DFT results

ordered Ga0.5Al0.5Bi in R3m; PET-OMat-S (machine-learned potential); enthalpy of formation 0.08 eV/atom
InAl4Sb2P3 in Cm; PBEsol+D3(BJ); volume per atom 23.9 Å³/atom